Computed values

Q: What does HSE06 on r2SCAN geometries give for an O atom (bonded to 1 In and 2 Ga; 3.20 Å from the defect) at interstitial H (charge -1; as a hydroxyl; nearest metals In at 2.4 Å, In at 2.7 Å, In at 2.7 Å, In at 2.8 Å and In at 3.0 Å) in amorphous indium-gallium oxide (1:2 In:Ga) (remark: such values missed their lab check; a learned potential made the glass; it may ionize in a larger cell; metals trap two of the electrons, and in HSE06 such forms are almost never as stable as charge +1; includes a lasting rearrangement of the glass)?
A: The ¹⁷O C_Q is 4.81 MHz.

Q: What does r2SCAN+rVV10//rev-vdW-DF2 give for the reaction CH3C(N)CH2O* → CH3C(CH2)N* + O* on Cu(111) (remark: not checked against measurements)?
A: The reaction energy relative to isolated adsorbed species, without coadsorbate interactions is 0.37 eV.

Task: estimate the r²SCAN result for an O atom (bonded to 1 In, 1 Ga and 1 Zn; 3.83 Å from the defect) at an O vacancy (charge +2; the missing O was bonded to 2 In and 1 Zn; nearest metals In at 2.3 Å, In at 2.6 Å, Zn at 2.8 Å, Ga at 2.9 Å and Ga at 3.4 Å) in amorphous In-Ga-Zn oxide (In:Ga:Zn = 3:2:1) (remark: such values missed their lab check; a learned potential made the glass).
Answer: ¹⁷O C_Q -5.04 MHz and EFG tensor asymmetry 0.79

Task: estimate the r2SCAN-D4//ωB97X-D3(BJ) result for the gas-phase reaction AlH(CH3)2 + SiH3N(CH3)2 → AlH(N(CH3)2)(CH3) + SiH3CH3 (remark: not checked against measurements).
Answer: enthalpy of the singlet transition state relative to the separated reactants at 298 K -2.9 kJ/mol

Q: What does HSE give for polar orthorhombic (Pca21) HfO2 with Ni on 6.25% of the cation sites and compensating vacancies on 3.12% of the O sites (σ = 0, single SQS configuration, Hf30Ni2O62) (remark: not checked against measurements)?
A: The arithmetic mean of the Voigt and Reuss bulk moduli is 209 GPa and the G_VRH is 103 GPa.

Task: estimate the rev-vdW-DF2 on r2SCAN+rVV10 geometries result for one Cu atom on freestanding single-layer h-BN with an isolated N monovacancy (remark: the same calculation in r2SCAN+rVV10 missed its lab check).
Answer: E_sheet + E_free atom − E_sheet+atom at the most stable site 2.80 eV, energy at the top of the pass-through barrier, relative to the atom far from the sheet -0.36 eV, most favourable site energy, adatom on the perfect sheet taken as zero -2.46 eV and transition-state energy for passing through the sheet, relative to an adatom on the pristine sheet -0.01 eV

Task: estimate the ωB97M-V//r2SCAN+rVV10 result for (cyclopentadienyl)tris(dimethylamido)hafnium adsorbed on a full inhibitor layer of acetic acid (bound by AcOH + OH* → C2H3O2* + H2O; 6.7 per nm²) on amorphous HfO2 with 6.7 OH per nm² (1.19 nm² cell) (remark: not checked against measurements; one patch of a glass that a learned potential made).
Answer: energy change on adsorption of the intact molecule (negative if bound) -1.10 eV

Q: What does HSE06 ΔSCF on r2SCAN geometries give for an In atom (with a share of the trapped electrons; neighbours O at 2.03, 2.19 and 2.20 Å; nearest metal In at 2.77 Å; 1.98 Å from the defect) at an O vacancy (charge 0; the missing O was bonded to 3 In and 1 Zn; nearest metals In at 1.5 Å, In at 2.0 Å, Zn at 2.8 Å, In at 2.8 Å and In at 3.3 Å) in amorphous InGaZnO4 of low density (5.24 g/cm³) (remark: not checked against measurements; a learned potential made the glass)?
A: The XPS chemical shift ΔEb of the In 3d level relative to its mean in the defect-free film is -0.28 eV.

Q: What does r²SCAN give for the midpoint of the slip by 1/3[1-100] on (0001) in a random hcp Ru0.917Mo0.083 alloy (without segregation) (remark: not checked against measurements)?
A: The GSF energy is 921 mJ/m².

Q: What does r2SCAN+rVV10 give for an O atom (in C5MoO5; bonded to C, and to Mo of the surface; O-C 1.25 Å, O-surface Mo 2.17 Å) of reacted Mo(CO)6 (split into C5MoO5 (on Mo and O) and CO (on Mo)) on Mo(110)-(2×1)-O (θ = 1/2, 3-fold hollow sites) (surface concentration Γ = 0.89 nm⁻²) (remark: other products may be lower)?
A: The vertical position with respect to the top non-H surface atom prior to adsorption is 0.9 Å.

Task: estimate the r2SCAN-D4//ωB97X-D3(BJ) result for the gas-phase dissociative electron attachment e⁻ + Zn(OiPr) → Zn + OiPr⁻ (remark: not checked against measurements).
Answer: 0 K thermochemical threshold energy -0.31 eV

Task: estimate the r2SCAN+rVV10 result for a tetragonal P4mm PbZr0.5Ti0.5O3(001) ferroelectric capacitor with Pt(001) electrodes under short-circuit boundary conditions (17 cation planes thick, ending in PbO, ordered alloy, fcc Pt strained to fit the film, abrupt single-domain model) (remark: the same calculation in HSE06 missed its lab check).
Answer: electron injection barrier at the electrode from which the polarization points away 1.94 eV, n-type SBH (polarization into the interface) 1.47 eV, p-type SBH (polarization away from the interface) 0.87 eV and p-type Schottky barrier with polarisation pointing towards the interface 1.33 eV

Q: What does harmonic transition-state theory on rev-vdW-DF2 give for the reaction TiCp2* → Ti(cyclo[CCHCHCHCH])(Cp)* + H* on Al-terminated Al3Ti(110) (remark: this method missed its lab check on barriers; the barrier may be too low, as DFT didn't follow the whole path)?
A: The lg(k_rev/s⁻¹) at 300 °C, site-normalised, unit coverages is 4.3.

Task: estimate the rev-vdW-DF2 result for the reaction C6H6* + O* → cyclo[CCHCHCHCHCH]* + OH* on Ru(10-11).
Answer: stretched C-H bond length in the TS geometry (bond breaking) 1.44 Å, dTS(H-O), forming bond 1.19 Å, imaginary frequency of the transition state (magnitude, rigid slab) 1273 cm⁻¹, transition-state net Bader charge of the adsorbate -1.33 e and zero-point energy correction to the forward activation energy -0.15 eV

Q: What does a mean-field microkinetic model on RPBE//rev-vdW-DF2 (worse than guessing on published processes) give for thermal ALD of CoSi2 on Si-terminated CoSi2(111) from Co(acac)2, then SiH3Cl (doses: 10 Pa for 2 s then 100 Pa for 10 s, with 5 s purges, acac: acetylacetonate) (remark: this model missed its lab check; growth from the precursor alone may be false; the model has no sink for the precursor's carbon, so any that stays limits growth; saturation is unsure, as dense layers rebuild the surface; no growth of CoSi2; that may be false, as this functional puts deposition too far uphill)?
A: The net Co growth per cycle at 100 °C is 0.00 atoms/nm², the net Si growth per cycle at 100 °C is 0.00 atoms/nm², the net Co growth per cycle at 200 °C is 0.00 atoms/nm², the net Si growth per cycle at 200 °C is 0.00 atoms/nm², the net Co growth per cycle at 400 °C is 0.00 atoms/nm² and the net Si growth per cycle at 400 °C is 0.00 atoms/nm².

Task: estimate the harmonic transition-state theory on optB88-vdW//rev-vdW-DF2 result for SiBrN(CH3)2* → N(CH3)2* + SiBr* on Si-terminated NbSi2(10-12) (remark: the same calculation in rev-vdW-DF2 missed its lab check on barriers).
Answer: decadic logarithm of the forward rate coefficient in s⁻¹ at 200 °C 9.3, decadic logarithm of the forward rate coefficient in s⁻¹ at 300 °C 10.0, decadic logarithm of the forward rate coefficient in s⁻¹ at 400 °C 10.5 and lg(k_rev/s⁻¹) at 300 °C, site-normalised, unit coverages 7.0

Q: What does r²SCAN give for an In atom (with a share of the trapped electrons; neighbours O at 2.23, 2.25, 2.28 and 2.30 Å; nearest metal Zn at 3.10 Å; 1.66 Å from the defect) at an O vacancy holding one H (charge -1; as H on metal; the missing O was bonded to 3 In and 1 Zn; nearest metals In at 1.7 Å, In at 2.1 Å, In at 2.5 Å, In at 2.7 Å and Zn at 3.7 Å) in amorphous In-Ga-Zn-O (In:Ga:Zn = 3:1:2) (remark: such values missed their lab check, which had only other elements; a learned potential made the glass; it may ionize in a larger cell; metals trap two of the electrons, and in HSE06 such forms are almost never as stable as charge +1; the sign means little, as η is near 1)?
A: The ¹¹⁵In nuclear quadrupole coupling constant (C_Q) is 78 MHz and the EFG tensor asymmetry is 0.62.

Q: What does r2SCAN+rVV10 give for perovskite PbHfO3 (stress-free, space group R3c, pseudocubic axes a ≤ b ≤ c) (remark: not checked against measurements)?
A: The site-averaged Hf polar displacement δa is 0.100 Å, the mean polar displacement Δ_Hf along b is 0.100 Å and the mean polar off-centring of hafnium along the c axis is 0.100 Å.

Task: estimate the PBE0-D3(BJ)//ωB97X-D3(BJ) result for the gas-phase dissociation RuOBr → RuO + Br (remark: not checked against measurements; a ground state's spin is unsure).
Answer: ΔE_diss(0 K) 3.10 eV

Q: What does optB88-vdW//rev-vdW-DF2 give for CH3* on N/Ti-terminated TiN(100) (1.07 nm² surface supercell) (remark: not checked against measurements)?
A: The mean adsorption energy per adsorbate at 9.3 per nm² (negative values mean binding) is -1.50 eV and the mean adsorption energy per adsorbate at 10.2 per nm² (negative values mean binding) is -1.33 eV.

Task: estimate the PBE0-D3(BJ)//ωB97X-D3(BJ) result for the gas-phase dissociative electron attachment e⁻ + TMCTS → C3H13O4Si4⁻ (SMILES C[SiH]1O[SiH]O[SiH](C)O[SiH](C)O1) + CH3 (parent molecule: 2,4,6,8-tetramethylcyclotetrasiloxane) (remark: not checked against measurements).
Answer: 0 K thermochemical threshold energy 2.44 eV

Q: What does transition-state theory on r2SCAN+rVV10 give for the reaction Al-O + H2O → Al-OH + H-O of one molecule with one Al-O bond in non-crystalline Al3O3N (one site chosen for a low TS energy: bond length 1.74 Å, Al under attack bound to 3 O and 1 N, departing O bound to 3 Al at 117° and 126° from the bond) (remark: not checked against measurements; a learned potential made the glass; other bonds change too; the search is unsure in glasses with a metal; includes the molecule's move from another atom, where it may react more easily; the attacked bond doesn't fully break; no tunnelling or back reaction)?
A: The log10(k/s⁻¹) at 400 °C, with the molecule already next to the bond is 8.5 and the log10(k/s⁻¹) at 900 °C, with the molecule already next to the bond is 10.7.

Q: What does HSE06 (partly with r2SCAN force constants) + T-matrix and Boltzmann transport give for Se(Si) in diamond cubic silicon (BTE-RTA, T = 300 K, q = +2, n_def = 1e20 cm⁻³, carrier-phonon scattering not included) (remark: the same calculation in r2SCAN missed its lab check on dopants that give free carriers; from a small supercell, whose images affect the defect strongly)?
A: The phonon frequency at 50% cumulative lattice thermal conductivity is 1.5 THz and the cutoff phonon mean free path for 50% accumulation of κ_lat is 1700 nm.

Task: estimate the ωB97X-D3(BJ) result for gaseous SiH(NHtBu)⁺ (doublet, cation of: (tert-butylamido)hydridosilicon).
Answer: ZPE correction 3.995 eV

Task: estimate the r²SCAN result for an O atom (bonded to 2 In and 2 Zn; 2.41 Å from the defect) at interstitial H (charge +1; as a hydroxyl; nearest metals Zn at 2.4 Å, Zn at 2.6 Å, In at 2.7 Å, In at 2.9 Å and Zn at 3.0 Å) in amorphous In-Ga-Zn oxide (In:Ga:Zn = 5:1:6) (remark: not checked against measurements; a learned potential made the glass; without the cell's charged background, about 0.2 eV higher per unit of positive charge; with the core hole its sign may differ).
Answer: O 1s BE shift (initial state only) vs. mean O BE of the defect-free film 0.52 eV and initial-state O 1s core-level shift (CLS) from the same atom's binding energy in the pristine structure 0.08 eV

Q: What does LAK on r2SCAN geometries give for an O atom (bonded to 1 In, 1 Ga and 1 Zn; 2.98 Å from the defect) at interstitial H (charge -1; as a hydroxyl; nearest metals Ga at 2.4 Å, Zn at 2.7 Å, Ga at 2.9 Å, In at 3.1 Å and In at 3.2 Å) in amorphous In-Ga-Zn-O (In:Ga:Zn = 1:3:2) (remark: such values missed their lab check; a learned potential made the glass; metals trap two of the electrons, and in HSE06 such forms are almost never as stable as charge +1; includes a lasting rearrangement of the glass)?
A: The ¹⁷O C_Q is 4.81 MHz.

Task: estimate the ωB97M-V//ωB97X-D3(BJ) result for the gas-phase reaction e + RuF → F⁺ + Ru + 2e (remark: not checked against measurements; unsure, as CCSD(T) disagrees; includes a large, rough spin-orbit shift; an atom's spin-orbit lowering may be too small).
Answer: 0 K thermochemical threshold energy 21.98 eV

Task: estimate the r2SCAN+rVV10 result for Mo_5 on clean Ta-terminated θ-TaN(0001) (lowest-energy geometry found, no chemical reaction with the support) (remark: this method missed its lab check; the program warned about an electronic state; the slab's magnetism may be an artefact).
Answer: energy per atom to break the cluster up completely into isolated adatoms on the surface 0.38 eV, dissociation energy for loss of one atom as an isolated adatom 0.19 eV, E_f/atom, referenced to the bulk metal 0.63 eV, cluster binding energy per atom with respect to atoms in vacuum (> 0 if bound) 5.36 eV and fragmentation energy, N → 3 + 2 atoms, both fragments adsorbed 0.21 eV

Task: estimate the BEEF-vdW on rescaled rev-vdW-DF2 geometries result for Sn substituting for one Ti atom at a depth of 4.7 Å in Si-terminated C54 TiSi2(111) (cell edges a₀ < b₀ < c₀) (remark: the same calculation in rev-vdW-DF2 missed its lab check on pure metals; the clean surface is partly reconstructed).
Answer: E_sub (Sn replacing Ti, solid α-Sn and solid Ti references) 4.74 eV

Q: What does ωB97M-V//PBE0-D3(BJ) give for the gas-phase reaction AsH2(NCO) → AsH + HNCO (remark: not checked against measurements)?
A: The reaction enthalpy change, ΔH_rxn (298 K) is 133.6 kJ/mol, the reaction Gibbs free energy at 298 K and 1 bar is 93 kJ/mol, the reaction Gibbs free energy at 500 K and 1 bar is 63 kJ/mol and the reaction Gibbs free energy at 700 K and 1 bar is 34 kJ/mol.

Task: estimate the ωB97M-V//ωB97X-D3(BJ) result for gaseous MnOF (name: fluorooxomanganese) (remark: spin-contaminated).
Answer: O 2p AO contribution to the ionized MO (vertical ionization) 82 %, Mn 3d AO contribution to the ionized MO (vertical ionization) 14 % and RMS radius of the orbital vacated by vertical ionization 1.2 Å

Task: estimate the r2SCAN-D4//ωB97X-D3(BJ) result for the gas-phase reaction RuCp2 + Si(CH3)(OSiH3)3 → Ru(CH3)Cp + Si(OSiH3)3(cyclo[CHCHCHCHCH]) (second reactant: a molecular model of a methyl; surface modeled: a low-k organosilicate) (remark: not checked against measurements).
Answer: enthalpy change from reactants to products at 298 K 356.5 kJ/mol